Calculated properties

When a neutral interstitial N atom in marcasite-type RuAs2 (Pnnm) (24-atom supercell, Ru-rich conditions) is calculated with PBEsol (remark: doubtful: it includes the strain energy of another functional's geometry), the defect formation enthalpy ΔHf is 2.90 eV.
When a 2D sheet of Ta2PdSe5 (Cmcm) (2-layer slab) is calculated with r²SCAN+D3(BJ), the workfunction is 5.14 eV.
We ran r²SCAN on a (001) slab of BeInN (Cmce) (7.5 Å thick) (remark: doubtful: the gap is so narrow that the bands may be crossed or inverted) and found that its calculated smallest direct gap is 0.367 eV.
When MgCaGe (F-43m) is calculated with WC, the calculated smallest direct gap is 1.220 eV.